monoclinic hafnium oxide [No. 14], vanadium substitutional on hafnium, charge -1, spin 1, about C1 symmetry, nucleus: O with 3 Hf at 2.12 to 2.21 Å and 1 V at 2.18 Å, 2.18 Å from the atom with the most spin | DFT-HSE06 | atomic p spin population ρ_p (PAW sphere): -0.002 electrons
AlN (aluminum nitride), defect pair of a scandium substitutional on aluminum and a calcium substitutional on aluminum, charge 0, spin 1/2, about C1 symmetry, nucleus: N with 4 Al at 1.85 to 1.90 Å, 2.78 Å from the atom with the most spin | DFT-HSE06 | atomic p spin population ρ_p (PAW sphere): 0.048 electrons
β-gallium oxide, defect pair of a zinc substitutional on gallium and a sulfur substitutional on oxygen, charge 0, spin 1/2, on the Ga site with 4 O at a mean 1.84 Å and the O site with 3 Ga at a mean 1.91 Å, about Cs symmetry, nucleus: O with 4 Ga at 1.88 to 2.10 Å, 2.96 Å from the atom with the most spin, mean of 2 alike | DFT-HSE06 (remark: this charge is never the stable one) | atomic p spin population ρ_p (PAW sphere): 0.015 electrons
α-quartz silica [No. 154], defect pair of the fluorine interstitial and a zirconium substitutional on silicon, charge 0, spin 1/2, about C1 symmetry, nucleus: O with 2 Si at 1.61 Å, 2.42 Å from the atom with the most spin | DFT-HSE06 | atomic p spin population ρ_p (PAW sphere): 0.039 electrons
MgO [Fm-3m], N on O's site next to a vacancy of O, charge 0, spin 1/2, about C2v symmetry, nucleus: O with 6 Mg at 2.09 to 2.13 Å, 2.09 Å from the atom with the most spin, mean of 4 alike | DFT-HSE06 | atomic p spin population ρ_p (PAW sphere): 0.014 electrons
monoclinic zirconia [No. 14], indium substitutional on zirconium, charge +1, spin 1, about C1 symmetry, nucleus: O with 2 Zr at 2.08 to 2.13 Å and 1 O at 2.32 Å, 2.98 Å from the atom with the most spin | DFT-HSE06 (remark: a lower, rearranged state exists) | atomic p spin population ρ_p (PAW sphere): 0.541 electrons
HfZrO4 (HZO) [No. 7], rhodium substitutional on hafnium, polar orthorhombic phase, Hf and Zr in alternate (001) planes, charge -2, spin 1/2, about C1 symmetry, nucleus: O with 2 Zr at 2.14 to 2.22 Å, 1 Rh at 2.15 Å and 1 Hf at 2.22 Å, 2.15 Å from the atom with the most spin | DFT-HSE06 | atomic p spin population ρ_p (PAW sphere): 0.002 electrons
hafnon (hafnium silicate), cobalt substitutional on hafnium, charge +1, spin 3, about C1 symmetry, nucleus: O with 1 Si at 1.64 Å, 1 Co at 1.93 Å and 1 Hf at 2.28 Å, 1.93 Å from the atom with the most spin | DFT-HSE06 (remark: a lower, rearranged state exists; the ground state is unsure) | atomic p spin population ρ_p (PAW sphere): 0.131 electrons
zinc-blende boron nitride, chromium substitutional on boron, charge 0, spin 3/2, about C2v symmetry, nucleus: N with 3 B at 1.53 Å and 1 Cr at 1.82 Å, 1.82 Å from the atom with the most spin, mean of 2 alike | DFT-HSE06 | atomic p spin population ρ_p (PAW sphere): -0.029 electrons
rutile tin dioxide [No. 136], defect pair of a nitrogen substitutional on oxygen and a gallium substitutional on tin, charge -1, spin 1/2, about C2v symmetry, nucleus: N with 1 Ga at 2.03 Å and 2 Sn at 2.11 Å, part of the defect and with the most spin | DFT-HSE06 | atomic p spin population ρ_p (PAW sphere): 0.591 electrons
GaN (gallium nitride), defect pair of a manganese substitutional on gallium and a lithium substitutional on gallium, charge +1, spin 1/2, about Cs symmetry, nucleus: N with 3 Ga at 1.94 Å, 5.13 Å from the atom with the most spin | DFT-HSE06 (remark: the ground state is unsure; may not be the lowest state of this charge; may be spin-contaminated) | atomic p spin population ρ_p (PAW sphere): -0.518 electrons
α-alumina [No. 167], defect pair of a zinc substitutional on aluminum and a nitrogen substitutional on oxygen, charge -1, spin 1/2, about C1 symmetry, nucleus: O with 3 Al at 1.81 to 1.91 Å and 1 Zn at 2.19 Å, 2.67 Å from the atom with the most spin | DFT-HSE06 | atomic p spin population ρ_p (PAW sphere): 0.018 electrons
wurtzite ZnO [P63mc], Cu on Zn's site next to Mg on Zn's site, charge +1, spin 1, about C1 symmetry, nucleus: O with 1 Cu at 1.90 Å and 3 Zn at 2.04 to 2.05 Å, 1.9 Å from the atom with the most spin | DFT-HSE06 | atomic p spin population ρ_p (PAW sphere): 0.236 electrons